Simulation summary

Ga-site Bi in free-standing GaSe single layer / dielectric-dependent range-separated hybrid r2SCAN (remark: such values missed their lab check) / ε(2+/+) − Ev 0.40 eV / Ec − ε(2+/+) 3.34 eV / (+2/+1) charge transition level relative to the vacuum level -6.39 eV / ε(+/0) − Ev 1.03 eV / Ec − ε(+/0) 2.71 eV / (+1/0) charge transition level relative to the vacuum level -5.76 eV
B1 magnesium monoxide, substitutional Pb on the Mg site (Pb_Mg) / HSE (remark: spin-orbit coupling matters here, and is left out; a charge may not be stable; the host's gap may be too narrow) / ε(2+/+) − Ev 2.89 eV / Ec − ε(2+/+) 3.65 eV / ε(+/0) − Ev 3.10 eV / Ec − ε(+/0) 3.44 eV
O on Cl's site in free-standing monolayer ZrNCl (β) / rev-vdW-DF2 (remark: such values missed their lab check) / ε(2+/+) − Ev -0.63 eV / Ec − ε(2+/+) 2.54 eV / (+2/+1) charge transition level relative to the vacuum level -7.51 eV / ε(+/-) − Ev 0.21 eV / Ec − ε(+/-) 1.70 eV / (+1/-1) charge transition level relative to the vacuum level -6.67 eV
Al adsorbed on free-standing monolayer 1T-HfS₂ / rev-vdW-DF2 (remark: a shallow level, mostly set by the cell's size; depends on the cell's size; such values missed their lab check) / ε(+/0) − Ev 0.99 eV / Ec − ε(+/0) 0.23 eV / (+1/0) charge transition level relative to the vacuum level -5.53 eV
CH substituting for Se in freestanding monolayer 2H-WSe₂ / dielectric-dependent range-separated hybrid r2SCAN (remark: a shallow level, mostly set by the cell's size; depends on the cell's size; such values missed their lab check) / ε(0/-) − Ev 0.79 eV / Ec − ε(0/-) 1.79 eV / (0/-1) charge transition level relative to the vacuum level -4.98 eV
HfO2 (Pca21), B on Hf's site / G₀W₀@r2SCAN + r2SCAN relaxation energies (remark: the carriers may be the host's own; a charge may not be stable; the host's gap may be too narrow; the carriers probably lie mostly on the host's atoms; not converged with the cell's size; not checked against measurements) / ε(3+/2+) − Ev 0.87 eV
C-type scandium sesquioxide, P at an interstitial site (Pᵢ) / DD-RSH-CAM (remark: a lower state may be missing; an unsure finite-size correction; the host's gap may be too wide; this method missed its lab check) / ε(5+/3+) − Ev 3.52 eV / Ec − ε(5+/3+) 3.75 eV
β-trisilicon tetranitride (P6₃/m), Zn at an interstitial site (Znᵢ) / DD-RSH-CAM (remark: a lower state may be missing; this method missed its lab check) / ε(2+/+) − Ev 3.29 eV / Ec − ε(2+/+) 3.59 eV / ε(+/0) − Ev 3.90 eV / Ec − ε(+/0) 2.98 eV / ε(0/2-) − Ev 5.90 eV / Ec − ε(0/2-) 0.98 eV
corundum (aluminum(III) oxide), substitutional Ru on the Al site (Ru_Al) / DD-RSH-CAM (remark: not converged with the cell's size; less sure for a partly filled d or f shell; a charge may not be stable; the carriers may be the host's own; the host's gap may be too wide) / ε(3+/2+) − Ev 0.24 eV / Ec − ε(3+/2+) 9.74 eV
Nb on Mo's site in free-standing monolayer 2H-MoS2 / r2SCAN+rVV10 with spin–orbit coupling (remark: such values missed their lab check) / ε(+/0) − Ev -0.32 eV / Ec − ε(+/0) 2.05 eV / (+1/0) charge transition level relative to the vacuum level -6.44 eV / ε(0/-) − Ev 0.50 eV / Ec − ε(0/-) 1.23 eV / (0/-1) charge transition level relative to the vacuum level -5.62 eV
ScAl₇N₈ (Cm), substitutional H on the N site (H_N), ordered alloy, Wyckoff position 4b coordinated by 3 Al and 1 Sc atoms at 1.91 Å on average / DD-RSH-CAM (remark: a charge may not be stable) / ε(2+/+) − Ev 3.43 eV / Ec − ε(2+/+) 2.58 eV / ε(+/0) − Ev 3.62 eV / Ec − ε(+/0) 2.40 eV
low quartz (silicon(IV) oxide), Pt at an interstitial site (Ptᵢ), net magnetization 0 μB (q = +2), 1 μB (q = +1) / r²SCAN (remark: this method missed its lab check) / ε(2+/+) − Ev 1.03 eV / Ec − ε(2+/+) 5.57 eV
zinc blende GeSi (F-43m), substitutional Mn on the Si site (Mn_Si) / DD-RSH-CAM (remark: may be too deep; less sure for a partly filled d or f shell; this method missed its lab check) / ε(0/-) − Ev 0.45 eV / Ec − ε(0/-) 0.56 eV
cadmoselite (cadmium(II) selenide), substitutional Sb on the Cd site (Sb_Cd) / r2SCAN+rVV10 with HSE06 band edges (remark: spin-orbit coupling matters here, and is left out; a charge may not be stable) / ε(2+/+) − Ev 0.18 eV / Ec − ε(2+/+) 1.41 eV
zinc blende cadmium monosulfide, P at an interstitial site (Pᵢ) / HSE (remark: a lower state may be missing; a charge may not be stable; this method missed its lab check) / ε(3+/2+) − Ev 0.81 eV / Ec − ε(3+/2+) 1.29 eV / ε(2+/+) − Ev 0.91 eV / Ec − ε(2+/+) 1.20 eV
substitutional defect Zr_Mo in an unsupported 2H-MoTe₂ sheet one monolayer thick / dielectric-dependent range-separated hybrid r2SCAN (remark: such values missed their lab check) / ε(-/2-) − Ev 1.45 eV / Ec − ε(-/2-) 0.45 eV / (-1/-2) charge transition level relative to the vacuum level -3.94 eV